* amorphous InGaZnO4 of low density (5.53 g/cm³), In atom (bonded to 5 O; to 6 O without the defect; 2.42 Å from the defect) at an O vacancy (charge 0; the missing O was bonded to 1 In, 2 Ga and 1 Zn; nearest metals Zn at 1.5 Å, Ga at 1.7 Å, Ga at 2.3 Å, In at 2.4 Å and Ga at 3.7 Å): HSE06 on r²SCAN geometries (remark: such values missed their lab check, which had only other elements; a learned potential made the glass) ¹¹⁵In NQCC (C_Q) -256 MHz
* amorphous oxide with a metal composition of In:Ga:Zn = 4:2:3, In atom (bonded to 6 O at 2.12 to 2.31 Å), defect-free, melt-quenched sample 3: LAK on r²SCAN geometries (remark: such values missed their lab check, which had only other elements; a learned potential made the glass) ¹¹⁵In NQCC (C_Q) 109 MHz